Sc2IrAgAl4 (space group No. 38); SevenNet-0 (machine-learned potential); atomic volume 17.6 Å³ per atom